Simulation summary

With DFT-LDA, we obtain for the (010) surface of Ag3SeF2 in Immm (7.7 Å film) (remark: doubtful) a work function Φ of 5.36 eV.
With r2SCAN meta-GGA, we obtain for a (001) slab of monoclinic Ni$_{6}$RhZr$_{2}$ in No. 12 (t$_{film}$ = 6.0 Å) a work function Φ of 4.88 eV.
With DFT (PBEsol), we obtain for the (10-10) surface of Co3AuSn2 in P-3m1 (14.9 Å film) a work function Φ of 4.57 eV.
Calculations on a (110) slab of tetragonal Cu$_{4}$AuSc$_{5}$ in No. 123 (t$_{film}$ = 9.2 Å) with HSE06 hybrid DFT yield a work function Φ of 3.65 eV.
Calculations on a (110) slab of tetragonal AlCuNb in No. 107 (t$_{film}$ = 16.2 Å) with MS1 yield a work function Φ of 4.15 eV.
With DFT (PBEsol), we obtain for the (11-20) surface of BaPd2Ge in P63/mmc (6.6 Å film) a work function Φ of 3.22 eV.
Calculations on the (100) surface of AgAl in P4/mmm (12.8 Å film) with HSE06 hybrid DFT yield a work function Φ of 4.11 eV.
Calculations on a (100) slab of tetragonal Pd$_{8}$Cr in No. 139 (t$_{film}$ = 12.3 Å) with DFT (PBEsol) (remark: not the ground state) yield a work function Φ of 4.89 eV.
Calculations on a (10-10) slab of trigonal Al$_{2}$Pd$_{3}$Hf in No. 164 (t$_{film}$ = 7.7 Å) with DFT (PBEsol) yield a work function Φ of 3.74 eV.
With r2SCAN meta-GGA, we obtain for a (10-10) slab of hexagonal AlNi$_{3}$Ta$_{2}$ in No. 194 (t$_{film}$ = 8.4 Å) a work function Φ of 4.35 eV.
With r2SCAN meta-GGA, we obtain for a (101) slab of tetragonal Zn$_{2}$La$_{3}$ in No. 139 (t$_{film}$ = 11.0 Å) a work function Φ of 3.16 eV.
Calculations on a sheet of monoclinic MoNbS$_{2}$Se$_{2}$ in No. 12 (2-layer-thick film) with rVV10 yield a work function Φ of 5.89 eV.